When a (0 1 0)-oriented surface of IrCu5Al4 (C2/m) (6.0 Å thick film) is calculated with DFT-PBEsol, the D(E) averaged from about 0.2 eV below to about 0.2 eV above E_F is 0.435 states/eV per atom.
When the (100) surface of SbVTe4 (Pmn21) (7.2 Å film) is calculated with DFT-PBE, the D(E) averaged from about 0.2 eV below to about 0.2 eV above E_F is 0.585 states/eV per atom.
We ran DFT-PBEsol on a (0 0 1)-oriented surface of FeB-type TiSi (Pnma) (10.0 Å thick film) and found that its D(E) averaged from about 0.2 eV below to about 0.2 eV above E_F is 0.863 states/eV per atom.
We ran DFT-PBE on a (1 0 0)-oriented surface of rutile VO2 (9.2 Å thick film) and found that its D(E) averaged from about 0.2 eV below to about 0.2 eV above E_F is 0.390 states/eV per atom, its spin polarization near E_F is 99.83 % and its maximum site-projected spin moment is 1.013 μB.
We ran DFT-PBEsol on MnFePt (P3m1) and found that its D(E) averaged from about 0.2 eV below to about 0.2 eV above E_F is 1.240 states/eV per atom and its average electron speed at the Fermi level is 3.299 10⁵ m/s.
When a (11-20)-oriented surface of RbLi4La (P6/mmm) (7.8 Å thick film) is calculated with PW91, the D(E) averaged from about 0.2 eV below to about 0.2 eV above E_F is 0.792 states/eV per atom.
We ran DFT-PBEsol on a (11-20)-oriented surface of ordered Ta0.5Nb0.5C (P-6m2) (9.2 Å thick film) and found that its D(E) averaged from about 0.2 eV below to about 0.2 eV above E_F is 0.568 states/eV per atom.
We ran DFT-PBE on cubic NbC and found that its D(E) averaged from about 0.2 eV below to about 0.2 eV above E_F is 0.373 states/eV per atom and its average electron speed at the Fermi level is 7.997 10⁵ m/s.
When a (1 1 0)-oriented surface of L10 NiPt (P4/mmm) (3.8 Å thick film) is calculated with DFT (LDA), the D(E) averaged from about 0.2 eV below to about 0.2 eV above E_F is 1.770 states/eV per atom, the spin polarization near E_F is -58.27 % and the maximum site-projected spin moment is 0.829 μB.
When YCu (Pm-3m) is calculated with DFT-PBEsol, the D(E) averaged from about 0.2 eV below to about 0.2 eV above E_F is 0.567 states/eV per atom and the average electron speed at the Fermi level is 5.972 10⁵ m/s.
We ran DFT-r2SCAN on a (001)-oriented film of Ti2Zn (approximately 11 Å thick, with Hf on the outermost Ti sites) and found that its D(E) averaged from about 0.2 eV below to about 0.2 eV above E_F is 0.665 states/eV per atom, its spin polarization near E_F is 20.21 % and its maximum site-projected spin moment is 0.175 μB.
We ran PBEsol+D3(BJ) on a (0 0 1)-oriented surface of Sr2CuO3 (Immm) (12.5 Å thick film) (remark: doubtful) and found that its D(E) averaged from about 0.2 eV below to about 0.2 eV above E_F is 0.113 states/eV per atom.